Calculated properties

When a 2-atom Pd cluster on monolayer 1T-PtSe2 (lowest form found, unreacted with the surface) is calculated with r2SCAN+rVV10 (remark: this method missed its lab check; rests on an intact structure that is metastable against reacting with the surface), the binding energy per atom relative to isolated adatoms (positive = bound) is 0.11 eV, the energy required to detach a single atom from the cluster onto the bare surface as an isolated adatom is 0.22 eV and the cohesive energy per atom of the adsorbed cluster, including its bonding to the surface, vs. free atoms (positive = bound) is 2.82 eV.

We ran LAK on r2SCAN geometries on an O atom (bonded to 2 In and 2 Zn; 3.62 Å from the defect) at an O vacancy (charge 0; the missing O was bonded to 2 In and 1 Zn; nearest metals In at 1.7 Å, In at 2.2 Å, Zn at 2.4 Å, In at 3.0 Å and In at 3.1 Å) in amorphous mixed oxide of indium, gallium and zinc in the atomic proportions 2:1:3 (remark: such values missed their lab check; a learned potential made the glass) and found that its ¹⁷O quadrupole coupling constant (C_Q) is 2.84 MHz.

We ran rev-vdW-DF2 on adsorbed 2-propanol on a bare Cu(100) surface (coverage 0.99 per nm², intact) (remark: the same calculation in r2SCAN+rVV10 missed its lab check) and found that its E_slab+ads − E_slab − E_ads,free is -0.59 eV.

We ran DFT (r2SCAN) on a rhenium substitutional on ruthenium in Ru₂Al₃ in I4/mmm, No. 139 and found that its QTAIM atomic charge q(Re) is -2.69 e, its magnetic moment on the Re atom is 0 μB, its trace of the relaxation volume tensor is 3.2 Å3, its nearest Re–Ru separation is 2.54 Å and its nearest Re–Al separation is 2.64 Å.

When Ru(CO)₄ on the (0001) surface of ruthenium precovered with 5.9 oxygen atoms per nm² (1.02 nm² cell) is calculated with optB88-vdW//rev-vdW-DF2 (remark: the same calculation in rev-vdW-DF2 missed its lab check on clean surfaces; a ligand is bound by another atom than usual; an adsorbed state may be short-lived; it may split as it lands), the change in adsorption energy relative to the clean surface (positive = weaker binding) is 0.95 eV.

We ran HSE06-D3(BJ)//r2SCAN+rVV10 on the etch reaction ScF3(s) + 2 CH3SH(g) → ScF(SCH3)2(g) + 2 HF(g) of crystalline ScF₃ in Pm-3m (remark: only r2SCAN+rVV10 has a lab check's verdict) and found that its overall energy of reaction per atom etched is 5.39 eV.

We ran DFT (r2SCAN) on Pdᵢ migration in rutile tin(IV) oxide (path: the lowest for long-range travel along one line, charge +2) (remark: not checked against measurements) and found that its lowest eigenvalue of the saddle-point elastic dipole tensor relative to the orientation-averaged ground state (positive for lattice expansion) is -2.5 eV, its ΔP_2 (ΔP_1 ≤ ΔP_2 ≤ ΔP_3), principal values of the saddle-point elastic dipole minus the orientation-averaged ground-state dipole, positive = expansive is 0.3 eV and its max. principal value of the migration dipole tensor, transition state minus orientational average of the ground state (> 0 for expansion) is 0.3 eV.

We ran ωB97M-V/SMD//B3LYP-D4 on the first transition state of In-P bond scission in In(OH)₂(H₂O)-PH₂ (cluster model of InP) by acid hydrolysis with H₃O⁺ in water (4 further explicit waters, etchant at 1 mol/L, hydrolysis; at this point: H transfer) and found that its In-P WBO (bond to leaving group) is 0.72, its intrinsic atomic orbital (IAO) charge on the In center is 1.44 e and its partial charge on the leaving phosphorus from intrinsic atomic orbital analysis is -0.02 e.

When solid B3N3Cl6 (SMILES ClB1N(Cl)B(Cl)N(Cl)B(Cl)N1Cl) (molecular crystal, space group R3, 1 formula unit per primitive cell) is calculated with PBE0-D4//rev-vdW-DF2 (remark: the same calculation in rev-vdW-DF2 missed its lab check on differences between like compounds), the electronic sublimation energy (no vibrational corrections) is 97.7 kJ mol⁻¹, the enthalpy of sublimation at 298 K is 93.0 kJ mol⁻¹ and the D4 contribution to ΔE_sub (static) is 109.5 kJ mol⁻¹.

We ran optB86b-vdW on r2SCAN geometries on vacancy-assisted potassium migration in NbC (columbium carbide) in Fm-3m, No. 225 (on Nb's site, paired with a vacancy of Nb) (remark: the same calculation in r2SCAN missed its lab check; may not be converged with the cell's size; an upper bound) and found that its diffusion activation energy at constant vacancy concentration is 3.67 eV.

When the etch reaction Fe(s) + 2 HCl(g) + CO(g) → FeCl2(CO)(g) + H2(g) of bulk Fe in Im-3m is calculated with rev-vdW-DF2//r2SCAN+rVV10 (remark: not checked against measurements), the overall energy of reaction per atom etched is 0.05 eV.

We ran PBEsol on r2SCAN geometries on Osᵢ migration in WN (tungsten mononitride) in Pm-3m, No. 221 (remark: not checked against measurements; a lower, disordered structure isn't counted; a lower resting form isn't counted; a lower path may be missing) and found that its E_m (3D) is 5.34 eV, its solution energy at the highest saddle point, relative to bulk Os is 7.40 eV and its E_m for the direct interstitial mechanism, solute never residing on a host site is 7.78 eV.

We ran hybrid DFT (HSE06) on Cl on O's site next to a vacancy of Al in α-Al2O3 in R-3c (in its lowest form at each charge) (remark: not checked against measurements) and found that its V_rel (q = -1, E_F = VBM) is 9.9 Å3 and its relaxation volume ΔV_rel of the -1 charge state, Fermi energy at the conduction band edge is 1.7 Å3.

When the step in which adsorbed Rh(CH₂CHCH₂)₃ and adsorbed H react to give adsorbed Rh(CH₂CHCH₂)₂ and adsorbed CH₃CHCH₂ on Rh(111) is calculated with harmonic transition-state theory on RPBE//rev-vdW-DF2 (remark: the barrier may be far too high, as the path may not begin at the reactant's lowest pose; only an estimate, as no saddle converged), the log₁₀(k_1/s⁻¹), forward step, per site with θ = 1 for each adsorbed reactant, T = 200 °C is 12.4, the log₁₀(k_1/s⁻¹), forward step, per site with θ = 1 for each adsorbed reactant, T = 300 °C is 12.6, the log₁₀(k_1/s⁻¹), forward step, per site with θ = 1 for each adsorbed reactant, T = 400 °C is 12.7 and the base-10 logarithm of the per-site reverse rate constant in s⁻¹ at 300 °C and unit coverages is -1.7.

We ran hybrid DFT (HSE06) on the nitrogen–magnesium complex (N_O–Mg_Zn) in InGaZnO₄ (indium gallium zinc oxide) in P2/m, No. 10 (with its cations ordered, on the O site with 2 Ga + 2 Zn neighbours at a mean 2.03 Å, net spin 1 μB at charge 0 and 0 μB at charge -1) (remark: the pair isn't bound at some charges) and found that its ΔQ (0/-1) is 3.08 amu^½ Å and its maximum displacement of any atom between the q = 0 and q = -1 geometries is 0.21 Å.

We ran DFT (r2SCAN) on an O atom (bonded to 1 In, 1 Ga and 2 Zn; 3.02 Å from the defect) at interstitial H (charge +1; as a hydroxyl; nearest metals In at 2.6 Å, Zn at 2.7 Å, In at 2.8 Å, Zn at 2.9 Å and In at 3.0 Å) in amorphous mixed oxide of indium, gallium and zinc in the atomic proportions 1:2:1 (remark: not checked against measurements; a learned potential made the glass; without the cell's charged background, about 0.2 eV higher per unit of positive charge; with the core hole its sign may differ) and found that its initial-state O 1s core-level shift (CLS) from the mean O binding energy in the defect-free film is 0.24 eV and its initial-state chemical shift of the O 1s XPS binding energy from the same atom's defect-free value is 0.06 eV.